Q: What does GGA-PBE give for ZrSi2N4 [Cc]?
A: The cell volume per atom is 11.0 Å^3/atom.